{"compound": "amorphous SiO₂ surface model (OH coverage = 4.1 nm⁻²)", "system": "band of the O-H stretch of hydrogen-bonded OH bonded to Si (the highest in wavenumber of 3 such; one mode per cell) at the reacting site after the step O-H* + SiMe3(NEt2) → O-SiMe2(NEt2)* + CH4, 1.5 nm² surface cell", "method": "rev-vdW-DF2", "remark": "not checked against measurements; one small patch, and a learned potential made the glass; the product may have lower forms", "IIR per cell (E ⊥ surface) [km/mol]": 12}